{"formula": "clean m-HfO2(001)", "case": "Cl atom (in Cl3Si; bonded to Si, and to Hf of the surface) of reacted SiCl4 (split into Cl3Si (on Hf and O) and Cl (on Hf)), surface concentration Γ = 0.95 nm⁻²", "xc": "PBEsol ΔSCF on r²SCAN+rVV10 geometries", "remark": "not checked against measurements; the surface is metastable, as it has a lower form; includes a rearrangement of the slab; other products may be lower", "Cl 2p3/2 core-level shift (CLS) from the line of Cl bound to Si in gas-phase SiCl4 [eV]": -0.74}
{"formula": "bare Mo(110)", "case": "Cl atom (bonded to Si) of intact adsorbed SiMeCl3, coverage 0.89 per nm²", "xc": "RPBE ΔSCF on r²SCAN+rVV10 geometries", "remark": "not checked against measurements; at best metastable, as a reacted form is lower; the hole is probably overscreened in this small cell; a charge-transfer final state, so the main line may lie higher", "core-level Cl 2p3/2 binding-energy shift (relative to Cl bonded to Si in gaseous SiMeCl3, after adding the adsorbate-free surface's work function) [eV]": -0.96}
{"formula": "bare, unpassivated (100) TiN", "case": "Cl atom (in AlCl2; bonded to Al, and to Ti of the surface; one of 2 alike) of the adsorbed product of the step AlCl3 → AlCl2* + Cl*, surface concentration Γ = 0.86 nm⁻²", "xc": "r²SCAN ΔSCF on r²SCAN+rVV10 geometries", "remark": "not checked against measurements; the product may have lower forms", "Cl 2p3/2 BE shift (after adding the work function of the surface without adsorbates, reference: Cl attached to Al in AlCl3 vapor) [eV]": -4.20, "Cl 2p3/2 BE shift, initial-state part (adsorbate-free surface WF added, reference: Cl bonded to Al in gas-phase AlCl3) [eV]": -1.60, "electronic relaxation part of the work-function-corrected chlorine 2p3/2 XPS shift vs. Cl attached to Al in AlCl3 vapour (Φ of the adsorbate-free surface added) [eV]": -2.60}
{"formula": "fluorinated β-Ga2O3(010) surface carrying 2.9 terminal plus 8.7 bridging F per nm²", "case": "Cl atom (bonded to 2 Ga of the surface) of reacted HfCl4 (split into Cl3Hf (on F and Ga) and Cl (on Ga)), surface concentration Γ = 0.73 nm⁻²", "xc": "r²SCAN ΔSCF on r²SCAN+rVV10 geometries", "remark": "not checked against measurements; the surface is metastable, as it has a lower form; other products may be lower", "Cl 2p3/2 core-level shift (CLS) from the line of Cl bound to Hf in gas-phase HfCl4 [eV]": -0.16, "Cl 2p3/2 BE shift, initial-state part (reference: Cl bonded to Hf in gas-phase HfCl4) [eV]": 1.07, "screening contribution to the Cl 2p3/2 binding energy shift with respect to Cl bound to Hf in gaseous HfCl4 [eV]": -1.23}
{"formula": "clean Si-Co-Si trilayer-terminated CoSi2(111)", "case": "Cl atom (bonded to Si and Co of the surface) of reacted PCl3 (split into P (on Co and Si), 2 × Cl (on Si) and Cl (on Co and Si)), surface concentration Γ = 0.91 nm⁻²", "xc": "r²SCAN ΔSCF on r²SCAN+rVV10 geometries", "remark": "not checked against measurements; other products may be lower", "Cl 2p3/2 BE shift (after adding the work function of the surface without adsorbates, reference: Cl attached to P in PCl3 vapor) [eV]": -1.96, "Cl 2p3/2 BE shift, initial-state part (adsorbate-free surface WF added, reference: Cl bonded to P in gas-phase PCl3) [eV]": 0.60, "electronic relaxation part of the work-function-corrected chlorine 2p3/2 XPS shift vs. Cl attached to P in PCl3 vapour (Φ of the adsorbate-free surface added) [eV]": -2.56}